{"compound": "reaction Al(hfac)(CH3)* → Al(hfac)* + CH3* on Al/Cu-terminated η2-CuAl(001) (axes b < c < a)", "system": "hfac: hexafluoroacetylacetonate", "method": "r2SCAN+rVV10//rev-vdW-DF2", "remark": "the same calculation in rev-vdW-DF2 missed its lab check", "forward barrier Ea,fwd, referenced to the adsorbed reactant [eV]": 1.38}
{"compound": "hydroxylated monoclinic HfO2(-111), with 2.3 terminal OH, 2.3 bridging OH and 2.3 H2O per nm²", "system": "surface O atom (bonded to 3 Hf, and to Ti of the adsorbate; 1.5 Å below the adsorbate-free surface's top heavy atom) beside the adsorbed product of the step O-H* + Ti(OiPr)4 → O-Ti(OiPr)3* + iPrOH, coverage 0.76 per nm²", "method": "r2SCAN ΔSCF on r2SCAN+rVV10 geometries", "remark": "its lab check passed, but had no case like this; the product may have lower forms", "O 1s core-level binding energy (CLBE, from the surface's pre-adsorption vacuum level, aligned to one measured peak) [eV]": 534.73, "O 1s core-level shift with respect to the substrate line [eV]": -0.01, "initial-state contribution to the O 1s core-level shift relative to the substrate peak [eV]": 0.12, "O 1s XPS shift due to final-state effects, measured from the substrate's own peak [eV]": -0.13}
{"compound": "thermal atomic layer deposition of CoSi2 from CoH(PF3)4 followed by SiH2I2 on the Si-terminated CoSi2(111) surface", "system": "doses: 10 Pa for 2 s then 100 Pa for 10 s, with 5 s purges", "method": "a mean-field microkinetic model on RPBE//rev-vdW-DF2 (worse than guessing on published processes)", "remark": "this model missed its lab check; growth from the precursor alone may be false; no growth of CoSi2; that may be false, as this functional puts deposition too far uphill", "net number of Co atoms deposited per unit area per cycle at 100 °C [atoms/nm²]": 0.00, "net number of Si atoms deposited per unit area per cycle at 100 °C [atoms/nm²]": 0.00, "net number of Co atoms deposited per unit area per cycle at 200 °C [atoms/nm²]": 0.00, "net number of Si atoms deposited per unit area per cycle at 200 °C [atoms/nm²]": 0.00, "net number of Co atoms deposited per unit area per cycle at 300 °C [atoms/nm²]": 0.00, "net number of Si atoms deposited per unit area per cycle at 300 °C [atoms/nm²]": 0.00}
{"compound": "wurtzite AlN", "system": "(Ti_{Al}–Y_{Al}) defect complex, charge -1, spin 1, about Cs symmetry, nucleus: Al with 4 N at 1.81 to 1.92 Å, 3.32 Å from the atom with the most spin, mean of 2 alike", "method": "DFT-HSE06", "remark": "the isotropic part lacks core polarization", "isotropic ²⁷Al HFCC [MHz]": 8.82, "²⁷Al anisotropic hyperfine constant b (A∥ = a + 2b) [MHz]": 0.64}